| Crystal | Space group | Case | Theory | Remark | Result |
|---|---|---|---|---|---|
| bixbyite In2O3 | Ia-3 | Ni on In's site, on the In site with 6 O neighbours at a mean 2.18 Å, net spin 1 μB at charge 0 and 2 μB at charge -1 | r2SCAN | - | mass-weighted displacement ΔQ between the charge states (0/-1) 2.09 amu^½ Å; largest displacement of an atom between the charge states (0/-1) 0.18 Å |
| SnS-structured SnS in the monolayer limit | - | at +2% strain along the zigzag axis with the other axis held, relaxed from a polar start | PBEsol with spin-orbit coupling | not checked against measurements; another form is lower than the polar one | valence band maximum relative to the vacuum above (at 0.80 of the way from Γ to Y) -4.547 eV; conduction band minimum relative to the vacuum above (at 0.80 of the way from Γ to X) -3.385 eV |
| amorphous In-Ga oxide (In:Ga = 1:5) | - | In atom (bonded to 6 O at 2.08 to 2.35 Å), defect-free, quenched sample 1 | r2SCAN | such values missed their lab check, which had only other elements; a learned potential made the glass | quadrupole coupling C_Q of ¹¹⁵In 162 MHz; field-gradient asymmetry η 0.67 |
| diamond cubic Si | Fd-3m | S on Si's site next to interstitial C, charge +1, spin 1/2, about Cs symmetry, nucleus: Si with 1 S at 2.26 Å and 3 Si at 2.32 to 2.38 Å, 3.25 Å from the atom with the most spin, mean of 2 alike | HSE06 | - | net spin on the atom (in its Voronoi cell) 0.034 electrons; net s spin on the atom (in its PAW sphere) 0.003 electrons; net p spin on the atom (in its PAW sphere) 0.015 electrons; net d spin on the atom (in its PAW sphere) 0.001 electrons |
| clean Mo(110) | - | Ta atom (in C8H24N4Ta; bonded to 4 N, and to Mo of the surface) of the adsorbed product of the step Ta(NMe2)5 → Ta(NMe2)4* + NMe2*, coverage 0.89 per nm² | r2SCAN ΔSCF on r2SCAN+rVV10 geometries | its lab check passed, but had no case like this; its calibration, in a metal, may not carry over; the product may have lower forms; less sure for a transition metal in a compound | core-level Ta 4f7/2 binding energy (from the Fermi level, calibrated to one measured line) 23.90 eV |
| insertion SiCl(CH$_{3}$)$_{3}$(g) + SiH$_{2}$(g) → CH$_{3}$Si(CH$_{3}$)$_{2}$SiH$_{2}$Cl(g) | - | - | transition-state theory with Eckart tunneling on ωB97M-V//ωB97X-D3(BJ) | this method missed its lab check on rates; overstated, as the saddle lies below the reactants; may be far slower at low pressure | log10 of the reaction probability per collision (100 °C, high-pressure limit) -4.6; log10 of the reaction probability per collision (200 °C, high-pressure limit) -4.7; log10 of the reaction probability per collision (300 °C, high-pressure limit) -4.7; log10 of the reaction probability per collision (400 °C, high-pressure limit) -4.7 |
| chlorinated monoclinic HfO2(-111), with 2.3 terminal Cl and 6.9 bridging Cl per nm² | - | recoil ejection of Cl from the surface, kick along the outward normal to the Cl atom, which has 1 Cl-Hf bond to the surface and is outermost, 1.31 nm² cell at 0 K | r2SCAN+rVV10 on r2SCAN geometries | not checked against measurements | frozen-atom removal energy (to take neutral Cl far away with every atom frozen) 5.44 eV |
| bare anatase TiO2(101) | - | N atom (in C6H18HfN3; bonded to 2 C and Hf, and to Ti of the surface; one of 2 alike) of the adsorbed product of the step Hf(NMe2)4 → Hf(NMe2)3* + NMe2*, coverage 0.86 per nm² | PBEsol ΔSCF on r2SCAN+rVV10 geometries | its lab check passed, but had no case like this; the product may have lower forms | core-level N 1s binding energy (from the vacuum level of the adsorbate-free surface, calibrated to one measured line) 403.62 eV |
| transition state for the protolysis reaction MoF$_{6}$ + HN(CH$_{3}$)$_{2}$ → Mo(N(CH$_{3}$)$_{2}$)F$_{5}$ + HF in the gas phase | - | singlet path | ωB97X-D3(BJ) | - | Mo-F distance (breaking bond) 2.50 Å; Mo-F Mayer bond order (breaking bond) 0.35; H-N distance (breaking bond) 1.46 Å; H-N Mayer bond order (breaking bond) 0.21; Mo-N distance (forming bond) 2.08 Å; Mo-N Mayer bond order (forming bond) 0.93 |
| yttrium nickel silicide Y$_{2}$Ni$_{3}$Si$_{5}$ | #72 | r2SCAN structure, axes c < a < b | r2SCAN+SOC + Boltzmann transport with a constant mean free path | the same calculation in r2SCAN missed its lab check | ordinary weak-field Hall coefficient at 295 K (negative if electron-like) (field along a) 5.91 ×10⁻¹⁰ m³/C; ordinary weak-field Hall coefficient at 295 K (negative if electron-like) (field along b) 9.81 ×10⁻¹⁰ m³/C; ordinary weak-field Hall coefficient at 295 K (negative if electron-like) (field along c) 11.1 ×10⁻¹⁰ m³/C; ordinary weak-field Hall coefficient at 295 K (negative if electron-like) (averaged over directions) 8.93 ×10⁻¹⁰ m³/C |
| amorphous Al2O3 with 7.2 OH per nm² | - | reaction C3H9Si* + H2O → C3H10OSi + H* at a full inhibitor layer of (dimethylamino)trimethylsilane (bound by SiMe3(NMe2) + H* → SiC3H9* + C2H7N; 2.7 per nm²), 1.11 nm² cell | r2SCAN+rVV10 | one patch of a glass that a learned potential made; the slab has a lower form | lower bound on the transition state's imaginary frequency 169 cm-1 |
| P21/c ZrO$_{2}$ with 6.25% of the cations replaced by Y, charge-balanced by O vacancies at 1.56% site concentration | - | clamped to the polar phase's (001) plane at -3% biaxial strain, in its own lowest orientation, one quasi-random Zr30Y2O63 cell | r2SCAN+rVV10 | not checked against measurements | energy relative to the polar Pca21 film -8.3 meV per formula unit |
| gas-phase reaction Ti(nPr)Cl3 → TiCl3 + nPr | - | - | CCSD(T)//PBE0-D3(BJ) | - | bond dissociation enthalpy at 298 K 222.9 kJ/mol |
| F⁻ formation from gaseous WHF$_{2}$ by electron-induced ion-pair dissociation, leaving WHF⁺ | - | - | CCSD(T)//ωB97X-D3(BJ) | not checked against measurements; a ground state's spin is unsure | thermochemical threshold energy at 0 K 10.80 eV |
| the reaction cyclo[C(CHCH)CHCHCHCH]* → cyclo[C(CHC)CHCHCHCH]* + H* on Co(0001) | - | - | optB88-vdW//rev-vdW-DF2 | not checked against measurements | reaction energy (each species adsorbed separately) -0.02 eV |
| clean GaN(10$\bar{1}$0) surface | - | etch step *NH + HBr(g) → Br (on 1 Ga) + *NH-H (HBr splitting its H-Br bond; once the site has reacted with 1 HBr), 0.99 nm² cell | HSE06-D3(BJ)//r2SCAN+rVV10 | - | calculated gap of the thin slab with its surface states (before the step) 2.89 eV; highest occupied level of the slab (before the step, relative to vacuum) -6.81 eV; lowest unoccupied level of the slab (before the step, relative to vacuum) -3.92 eV; calculated gap of the thin slab with its surface states (at the transition state) 2.77 eV; calculated gap of the thin slab with its surface states (with the products adsorbed) 2.95 eV |
| gaseous ZrI | - | name: zirconium monoiodide | binary-encounter-Bethe (BEB) theory on Hartree-Fock orbitals with an ωB97M-V threshold | not checked against measurements; Hartree-Fock's electronic state may differ from DFT's; a ground state's spin is unsure | electron-impact ionization rate coefficient (Maxwellian electrons, kT = 2 eV) 1.9e-15 m³/s; electron-impact ionization rate coefficient (Maxwellian electrons, kT = 3 eV) 9.3e-15 m³/s; electron-impact ionization rate coefficient (Maxwellian electrons, kT = 5 eV) 3.8e-14 m³/s; electron-impact ionization rate coefficient (Maxwellian electrons, kT = 10 eV) 1.3e-13 m³/s |
| an isolated pair of neutral P and Cs atoms | - | lowest electronic state found, head-on collision, by centre-of-mass energy | scalar-relativistic r2SCAN | not checked against measurements | distance of closest approach (at 1 eV) 2.156 Å; distance of closest approach (at 3 eV) 1.951 Å; distance of closest approach (at 10 eV) 1.696 Å; distance of closest approach (at 30 eV) 1.439 Å; distance of closest approach (at 100 eV) 1.131 Å; distance of closest approach (at 300 eV) 0.832 Å |
| tetragonal (P42/nmc) ZrO2 with Sm on 6.25% of the cation sites and compensating vacancies on 1.56% of the O sites | - | stress-free, one quasi-random Zr30Sm2O63 cell | r2SCAN+rVV10 | this method missed its lab check | mean static permittivity (at fixed strain) 42.1; lowest principal static permittivity (at fixed strain) 21.5; middle principal static permittivity (at fixed strain) 51.8; highest principal static permittivity (at fixed strain) 53.0 |
| rutile SnO2 | P42/mnm | Zr on Sn's site, neutral, 1e20 defects/cm³, averaged over directions | r2SCAN + T-matrix and Boltzmann transport | this method missed its lab check | lattice thermal conductivity at 200 K 71.5 W/(m K); lattice thermal conductivity at 400 K 31.3 W/(m K); lattice thermal conductivity at 600 K 20.0 W/(m K) |
| rupture of the silicon–carbon bond of the low-k organosilicate model compound Si(OH)F$_{2}$-CH$_{3}$ by the OH⁻ anion in an aqueous medium | - | 3 further explicit waters, etchant at 1 mol/L, associative path | LC-ωPBE-D3(BJ)/SMD//B3LYP-D4 | this method missed its lab check | Gibbs energy barrier at 25 °C (largest rise from the reactants or any minimum reached first) 157.2 kJ/mol; log10 of the Eyring rate per bond in s⁻¹ (25 °C, 1 mol/L of etchant) -14.8 |
| the reaction BCl3* → BCl2* + Cl* on Ni(111) | - | - | harmonic transition-state theory on RPBE//rev-vdW-DF2 | - | log10 of the backward rate constant in s⁻¹ (300 °C, per site at unit coverages) 5.3; log10 of the reaction probability per collision from the gas (300 °C) -6.1 |
| alpha-quartz germania | #152 | hydrogen hopping between interstitial positions, path: the lowest for long-range travel, charge +1 | r2SCAN | a rival form or path lies close; not checked against measurements | migration barrier at a hydrostatic volume change of -1.5% 0.277 eV; migration barrier at a hydrostatic volume change of +1.5% 0.310 eV; migration barrier at -2% biaxial strain in the (001) plane 0.252 eV; migration barrier at +2% biaxial strain in the (001) plane 0.353 eV; migration barrier at -1% strain under uniaxial stress along [100] in the most favourable orientation 0.275 eV; migration barrier at +1% strain under uniaxial stress along [100] in the most favourable orientation 0.298 eV |
| P21/c HfO$_{2}$ with 9.38% of the cations replaced by Ni, charge-balanced by O vacancies at 4.69% site concentration | - | stress-free, one quasi-random Hf29Ni3O61 cell | r2SCAN | not checked against measurements; an electronic state is unsure | mean optical permittivity 4.49 |